MgHf2O5 in Cmcm, antisite Hf on the Mg sublattice by r²SCAN with HSE06 band edges -> transition level above valence band (+2/0) 5.33 eV, transition level below conduction band (+2/0) 1.12 eV, transition level above valence band (0/-1) 5.38 eV, transition level below conduction band (0/-1) 1.07 eV, transition level above valence band (-1/-2) 5.59 eV, transition level below conduction band (-1/-2) 0.86 eV
AgIn2AsS2 in I-4m2, Mn on In's site by DD-RSH-CAM -> transition level above valence band (0/-1) 0.22 eV, transition level below conduction band (0/-1) 0.78 eV
Al4GeO8 in C2/m, substitutional Cr impurity at the Al site, lattice site 4i, frac. coords [0.46, 0, 0.29] by r²SCAN with HSE06 band edges -> transition level above valence band (+3/+2) 0.13 eV
double perovskite Ba2YSbO6, missing Sb atom by HSE06 -> transition level above valence band (+3/+2) 1.14 eV, transition level below conduction band (+3/+2) 4.58 eV